Simulation summary

Compound; Symmetry; Theory; Computed band gap [eV]
Al3CuAs2Se2; P-4m2; r²SCAN; 1.40